Computed values

With AM05, we obtain for C14 Laves phase TiFe2 (space group P63/mmc) a total magnetic moment per atom of 0.36 Bohr magnetons per atom.
With PET-OMat-S (machine-learned potential), we obtain for ordered Ga$_{0.5}$Al$_{0.5}$P (space group Pmn2$_{1}$, no. 31) an atomic volume of 20.9 Å³ per atom.
With DFT (LDA), we obtain for PbS (space group I4/mmm, no. 139) a computed bandgap of 0.26 eV. Experimentally, PbS (cubic, Fm-3m) has a band gap of 0.41 eV (298 K).
With DFT-PBEsol, we obtain for N$_{3}$O$_{4}$Sc$_{3}$Si$_{2}$ (space group I$\bar{4}$m2, no. 119) a formation enthalpy of -2.25 eV/atom.